HfAgCsTe<sub>3</sub> (P2<sub>1</sub>/m, No. 11), elements: metals | r2SCAN+rVV10 | energy of the cheapest swap of two unlike atoms: 1.58 eV
CsRe2O6 (Cmmm), (170) surface | r2SCAN | surface energy: 0.3 J/m2
Au<sub>7</sub>Cu(114) slab (I4/mmm, No. 139), slab: large | r2SCAN | adsorption energy of H by r2SCAN: 0.01 eV | adsorption energy of O by r2SCAN: 1.71 eV | adsorption energy of H less that of O by r2SCAN: -1.70 eV
Ba2As7Br (P21/m), (111) surface | r2SCAN | surface energy: 0.2 J/m2
SnNiNd<sub>2</sub>(010) slab (Cmcm, No. 63), ISPIN = 1 | PBEsol | surface energy: 1.0 J/m2
Ba3Pt2Te (P63/mmc) | r2SCAN+rVV10 | computed band gap: 0.5 eV
Bi16GeSi11O47(O2) (P1) | HSE06 | net magnetic moment: 0.0 μB/atom
Hf<sub>9</sub>Mg<sub>6</sub>N<sub>16</sub>(102) slab (I-42m, No. 121) | r2SCAN | surface energy: 2.8 J/m2
Cu2Sc5Te8 (R-3m) | rev-vdW-DF2 | density: 5.65 g/cm³ | energy above competing phases: 112 meV/atom | states at Fermi level: 0.32 per eV per atom
Sc<sub>27</sub>GeN<sub>24</sub> (P4/mmm, No. 123) | r2SCAN | shear modulus: 141 GPa | Young's modulus: 336 GPa
SrH<sub>2</sub>S<sub>4</sub>(100) slab (P2<sub>1</sub>, No. 4) | r2SCAN+rVV10 | semilocal ionisation energy: 5.06 eV | semilocal electron affinity: 3.07 eV
Sn<sub>2</sub>AgY(211) slab (P4/mmm, No. 123) | r2SCAN | work function: 3.8 eV
CsCl-type InRh | PBEsol | computed band gap: 0.0 eV
Ga<sub>2</sub>Fe<sub>2</sub>Ac<sub>3</sub>LaO<sub>12</sub> (R32, No. 155) | r2SCAN | density: 8.48 g/cm³ | energy above competing phases: 11 meV/atom | cohesive energy: 6.05 eV/atom
In<sub>4</sub>Sb<sub>3</sub>Te (P3m1, No. 156) | r2SCAN+rVV10 | density: 5.70 g/cm³ | energy above competing phases: 33 meV/atom | cohesive energy: 2.91 eV/atom | states at Fermi level: 0.01 per eV per atom
Al<sub>7</sub>PtRhTi (I4mm, No. 107) | r2SCAN | formation energy: -0.7 eV/atom
Al3BC (Pnma) | r2SCAN | bulk modulus: 152 GPa
Mg<sub>4</sub>CuO<sub>5</sub> (Pnnm, No. 58) | r2SCAN+U | largest atomic moment: 0.66 μB | magnetisation: 0.00 T | lead of parallel spins over the best other order: -51 meV per magnetic atom
Mn<sub>2</sub>V<sub>2</sub>Ti (I4/mmm, No. 139) | r2SCAN | largest atomic moment: 1.45 μB | magnetisation: 0.00 T | size of the spin polarisation at Fermi level: 0.00 % | lead of parallel spins over the best other order: -6 meV per magnetic atom
PbSbTeSeI(001) slab (Pnma, No. 62) | r2SCAN+rVV10 | surface energy: 0.3 J/m2
RuC<sub>2</sub>O<sub>2</sub>Cl<sub>2</sub> (C2/c, No. 15) | r2SCAN | density: 2.78 g/cm³ | energy above competing phases: -40 meV/atom | cohesive energy: 5.17 eV/atom
Al<sub>21</sub>NiAcNa<sub>2</sub>O<sub>35</sub> (P-1, No. 2) | r2SCAN | formation energy: -3.2 eV/atom
CdBeSi<sub>2</sub>As<sub>4</sub> (I-4, No. 82) | r2SCAN | bulk modulus: 75 GPa
ULa<sub>2</sub>O<sub>6</sub> (C2/m, No. 12) | HSE06 | computed least direct gap: 3.49 eV
Ag<sub>4</sub>La<sub>3</sub>Li<sub>4</sub>As<sub>6</sub> (Cm, No. 8) | r2SCAN | net magnetic moment: 0.0 μB/atom
Pb2ZrTcO6 (P21/c) | r2SCAN | volume: 13 Å³/atom
Na<sub>8</sub>Ba<sub>3</sub>SrMg<sub>4</sub>P<sub>8</sub>O<sub>32</sub> (P-1, No. 2) | r2SCAN | net magnetic moment: 0.0 μB/atom
Ga<sub>2</sub>Zr<sub>3</sub> (P4/mbm, No. 127) | r2SCAN | shear modulus: 72 GPa | Young's modulus: 179 GPa
BaSnS2 (P21/c) | r2SCAN | formation energy: -1.5 eV/atom
VAcO<sub>4</sub> (I4<sub>1</sub>/amd, No. 141) | HSE06 | computed least direct gap: 4.74 eV | computed band gap with spin-orbit coupling: 4.65 eV
ZnSnF6 (Fm-3m) | r2SCAN+rVV10 | bulk modulus: 94 GPa
scandium digermanide (ScGe<sub>2</sub>) (Fddd, No. 70) | r2SCAN | net magnetic moment: 0.0 μB/atom